{"compound": "Ge(110), with one H on each top Ge atom", "system": "etch step (*Ge)(*GeH)2GeH + NF2(g) → (*Ge)(*GeH)2Ge• + NHF2(g) (NF2• taking H), 1.36 nm² cell", "method": "RPBE//r²SCAN+rVV10", "remark": "not checked against measurements", "initial-state adsorption energy Ead (negative for binding) [eV]": 0.07, "E(separated products) − E(separated reactants) [eV]": -0.25, "reaction energy from separated reactants to adsorbed products [eV]": -0.23, "desorption energy of the gas-phase product [eV]": -0.02}
{"compound": "OH-terminated α-cristobalite SiO2(101), 4.9 single SiOH/nm²", "system": "reaction O-SiH2(NEt2)* + O3 → O-SiH2(NEtCHMe-OOOH)* (oxidant's insertion; following O-H* + SiH2(NEt2)2 → O-SiH2(NEt2)* + HNEt2; the grafted Si is bonded to one O of the surface), 1.63 nm² cell", "method": "HSE06-D3(BJ)//r²SCAN+rVV10", "remark": "not checked against measurements; an electron probably moves on adsorption; the surface has already gained unpaired spins", "pre-reaction adsorption energy, negative when bound [eV]": -0.10}
{"compound": "bare monoclinic HfO2(-111)", "system": "reaction ZrCp(NMe2)3 → Zr(C5H5)(NMe2)2* + NMe2* (dissociative adsorption), 1.31 nm² cell", "method": "RPBE//r²SCAN+rVV10", "remark": "not checked against measurements; a more strongly bound state lies off this path", "pre-reaction adsorption energy, negative when bound [eV]": 1.25}
{"compound": "Si(111):H (1 H per top Si)", "system": "etch step (*Si)3Si• + C2F6(g) → (*Si)3SiF + CF3(CF2)(g) (the dangling bond taking F from C2F6), 1.15 nm² cell", "method": "RPBE//r²SCAN+rVV10", "remark": "not checked against measurements", "initial-state adsorption energy Ead (negative for binding) [eV]": 0.04, "E(separated products) − E(separated reactants) [eV]": -0.50, "reaction energy from separated reactants to adsorbed products [eV]": -0.41, "desorption energy of the gas-phase product [eV]": -0.08}
{"compound": "α-AlF3(01-12), five-coordinated site", "system": "ligand transfer F* + AlCl(CH3)2 → Cl* + AlF(CH3)2, which hands Cl to a top Al atom (originally bonded to 5 F), 1.92 nm² cell", "method": "ωB97M-V//r²SCAN+rVV10", "remark": "not checked against measurements", "binding energy of the reactant on the surface before reaction (negative if bound) [eV]": -2.17}
{"compound": "β-Si3N4(0001) with 6.0 NH2 and 6.0 NH per nm²", "system": "reaction N-H* + Sb(OEt)3 → N-Sb(OEt)2* + EtOH (first ligand exchange), 1.50 nm² cell", "method": "ωB97M-V//r²SCAN+rVV10", "remark": "not checked against measurements", "pre-reaction adsorption energy, negative when bound [eV]": -1.07, "energy of reaction between isolated reactants and isolated products [eV]": -0.36, "reaction energy from separated reactants to adsorbed products, before desorption [eV]": -0.95, "E_des of the gaseous product [eV]": 0.60}
{"compound": "hydroxyl-terminated α-Al2O3(0001), 15.3 bridging OH per nm²", "system": "reaction O-H* + Mn(EtCp)2 → O-Mn(EtCp)* + EtCpH (first ligand exchange), 1.37 nm² cell", "method": "HSE06-D3(BJ)//r²SCAN+rVV10", "remark": "not checked against measurements; the gas's spin state is unsure", "pre-reaction adsorption energy, negative when bound [eV]": -1.92, "energy of reaction between isolated reactants and isolated products [eV]": -1.08, "best-site reaction energy including product desorption, from separated reactants to separated products (best of the sites found) [eV]": -1.18, "reaction energy from separated reactants to adsorbed products, before desorption [eV]": -1.97}
{"compound": "Si0.5Ge0.5(100)-(2×1) surface, each dimer atom capped by one Cl", "system": "etch step (*Ge)2(*GeCl)SiCl + Cl(g) → (*Ge)2SiCl2 + *GeCl• (Cl• breaking the Si-Ge dimer bond, from the Si side), at a site where one Si atom starts bonded to Cl at 2.04, Ge at 2.38, Ge at 2.39, Ge at 2.46 Å, 1.22 nm² cell", "method": "rev-vdW-DF2//r²SCAN+rVV10", "remark": "not checked against measurements; one random arrangement of the alloy; without the halogen atom's spin-orbit coupling", "binding energy of the reactant on the surface before reaction (negative if bound) [eV]": -0.37, "reaction energy ΔEr from the isolated reactants to the product [eV]": -1.88}